Simulation summary

Si4Ge3C in P-42m, under -3% of biaxial strain in the (001) plane; PBEsol; electronic DOS in a window of about ±0.4 eV centered on the Fermi energy 0.132 states/eV per atom